Q: What does HSE06 hybrid DFT give for V6N [P-31m] (on the lattice of Mn6N)?
A: The lowest optical phonon at the zone centre (negative if imaginary) is -265.4 cm⁻¹.

Task: estimate the DFT (PBEsol) result for In₃Ga₂B₂As₇ [R3m] (on the lattice of In3Ga2B2P7).
Answer: lowest optical phonon at the zone centre (negative if imaginary) 15.59 cm⁻¹

Q: What does HSE06 hybrid DFT give for francium cesium platinum hydride (Fr₃CsPt₂H₄) [Amm2] (+3% biaxial strain in the (100) plane, other dimensions held)?
A: The lowest optical phonon at the zone centre (negative if imaginary) is 12.62 cm⁻¹.

Task: estimate the r2SCAN meta-GGA result for HfAl2Si [I4/mmm].
Answer: lowest optical phonon at the zone centre (negative if imaginary) 126.8 cm⁻¹, resistivity from phonons at 300 K (in the basal plane) 23.19 μΩ cm, resistivity from phonons at 300 K (along c) 16.86 μΩ cm, electron-phonon coupling constant λ 0.542 and electrons' mean free path at 300 K 6.896 nm

Task: estimate the PET-OMat-S (machine-learned potential) result for Ge₂Si₃ [P6₃/mmc].
Answer: lowest optical phonon at the zone centre (negative if imaginary) -68.52 cm⁻¹

Q: What does HSEsol give for BaZnGe [P63/mmc] (+1.6% biaxial strain in the (0001) plane)?
A: The lowest optical phonon at the zone centre (negative if imaginary) is 66.90 cm⁻¹.

Q: What does PET-MAD-S 1.6 (machine-learned potential) give for magnesium tungsten sulfide (MgWS₄) [P2/c] (-4.5% biaxial strain in the (100) plane)?
A: The lowest optical phonon at the zone centre (negative if imaginary) is 50.88 cm⁻¹.

Q: What does PET-OMat-S (machine-learned potential) give for manganese iron silicide (MnFe₂Si) [Fm3̄m] (+1.6% biaxial strain in the (110) plane, other dimensions held)?
A: The lowest optical phonon at the zone centre (negative if imaginary) is 240.7 cm⁻¹.

Task: estimate the PET-MAD-S 1.6+D3(BJ) (machine-learned potential) result for francium zinc antimonide (Fr₄ZnSb₂) [R3̄m].
Answer: lowest optical phonon at the zone centre (negative if imaginary) 26.74 cm⁻¹

Task: estimate the DFT-LDA result for indium tin antimonide (InSnSb₂) [Cmmm] (on the lattice of AuSnSb2).
Answer: lowest optical phonon at the zone centre (negative if imaginary) 39.30 cm⁻¹

Q: What does DFT (PBEsol) give for Sr2PbSnO6 [P21/c] (at 8 GPa)?
A: The lowest optical phonon at the zone centre (negative if imaginary) is 81.87 cm⁻¹.

Q: What does DFT (PBEsol) give for intermetallic Zr₂InGa [P4/mmm]?
A: The lowest optical phonon at the zone centre (negative if imaginary) is 98.24 cm⁻¹.

Experiment gives Lu2Si2O7 (C2/m) a refractive index of 1.74 (Ce-doped).
Task: estimate the DFT (PBEsol) result for Lu2Si2O7 [C2/m] (-1.5% biaxial strain in the (100) plane).
Answer: lowest optical phonon at the zone centre (negative if imaginary) 87.72 cm⁻¹, mean electronic relative permittivity 3.347 and long-wavelength refractive index (mean over directions) 1.829

Q: What does r2SCAN meta-GGA give for BiSbO₄ (bismuth antimonate) [I4₁/a]?
A: The lowest optical phonon at the zone centre (negative if imaginary) is 65.23 cm⁻¹.

Task: estimate the PET-MAD-S 1.6 (machine-learned potential) result for Ba₄SbTe₂Cl [I4/mmm].
Answer: lowest optical phonon at the zone centre (negative if imaginary) 38.03 cm⁻¹

Task: estimate the r2SCAN meta-GGA result for BaCa2O3 [Immm].
Answer: lowest optical phonon at the zone centre (negative if imaginary) -99.90 cm⁻¹

Task: estimate the DFT (PBEsol) result for WMoSiGe₃ [Cm].
Answer: lowest optical phonon at the zone centre (negative if imaginary) 125.7 cm⁻¹, electron-phonon coupling constant λ 0.168 and electrons' mean free path at 300 K 15.48 nm

Task: estimate the DFT (PBEsol) result for GaAlNAs [Cc].
Answer: lowest optical phonon at the zone centre (negative if imaginary) 112.4 cm⁻¹

Q: What does PET-OMat-S+D3(BJ) (machine-learned potential) give for Se [P3221] (remark: doubtful: it relaxed to a cell whose proportions differ from the given one's by over 8%)?
A: The lowest optical phonon at the zone centre (negative if imaginary) is -28.65 cm⁻¹.

Q: What does HSE06 hybrid DFT give for Ba2IrZnN [P4/mmm] (+2% uniaxial strain along [110])?
A: The lowest optical phonon at the zone centre (negative if imaginary) is 26.10 cm⁻¹.

Task: estimate the r2SCAN meta-GGA result for VO [R-3m].
Answer: lowest optical phonon at the zone centre (negative if imaginary) 310.4 cm⁻¹

Task: estimate the HSE06 hybrid DFT result for cesium potassium silver antimonide (CsKAgSb) [P2₁/m] (-3.6% biaxial strain in the (001) plane, other dimensions held).
Answer: lowest optical phonon at the zone centre (negative if imaginary) 47.65 cm⁻¹

Q: What does DFT (PBEsol) give for lithium bismuth fluoride (LiBiF₄) [I4₁/amd]?
A: The lowest optical phonon at the zone centre (negative if imaginary) is -138.0 cm⁻¹, the mean electronic relative permittivity is 2.956, the long-wavelength refractive index (mean over directions) is 1.719 and the birefringence (extraordinary less ordinary index) is 0.073.

Task: estimate the DFT (PBEsol) result for In₅PAs₃Sb [R3m].
Answer: lowest optical phonon at the zone centre (negative if imaginary) 27.02 cm⁻¹

Q: What does GFN1-xTB (tight binding) give for Sn₂GeSi [Fmm2] (remark: doubtful: it relaxed to a cell whose proportions differ from the given one's by over 8%)?
A: The lowest optical phonon at the zone centre (negative if imaginary) is -32.30 cm⁻¹.

Q: What does HSE12s give for PtAg3 [Pm-3m]?
A: The lowest optical phonon at the zone centre (negative if imaginary) is 110.3 cm⁻¹.

Q: What does DFT (PBEsol) give for scandium indium selenide (ScInSe₂) [P6₃/mmc] (+2% biaxial strain in the (0001) plane)?
A: The lowest optical phonon at the zone centre (negative if imaginary) is 41.36 cm⁻¹.

Task: estimate the HSE06 hybrid DFT result for BaMgPd2Cd2 [P-3m1].
Answer: lowest optical phonon at the zone centre (negative if imaginary) 43.69 cm⁻¹

Q: What does r2SCAN meta-GGA give for KNa2CdH5 [Immm] (on the lattice of KNa2MgH5)?
A: The lowest optical phonon at the zone centre (negative if imaginary) is 70.90 cm⁻¹, the mean electronic relative permittivity is 3.742 and the long-wavelength refractive index (mean over directions) is 1.934.

Q: What does PET-MAD-S 1.6 (machine-learned potential) give for FeP (iron monophosphide) [Cmcm]?
A: The lowest optical phonon at the zone centre (negative if imaginary) is 48.53 cm⁻¹.

Task: estimate the DFT (PBEsol) result for Mg₂SnSiN₄ [I4̄2m] (-1.5% uniaxial strain along [100]).
Answer: lowest optical phonon at the zone centre (negative if imaginary) 198.5 cm⁻¹, mean electronic relative permittivity 5.424 and long-wavelength refractive index (mean over directions) 2.329

Q: What does r2SCAN meta-GGA give for beta-germanium(IV) nitride [P6₃/m]?
A: The lowest optical phonon at the zone centre (negative if imaginary) is 114.5 cm⁻¹, the mean lattice thermal conductivity at 300 K is 59.28 W/(m K), the lattice thermal conductivity across the c axis at 300 K is 37.34 W/(m K), the lattice thermal conductivity along the c axis at 300 K is 103.2 W/(m K) and the mean lattice thermal conductivity at 300 K with a single isotope of each element is 69.07 W/(m K).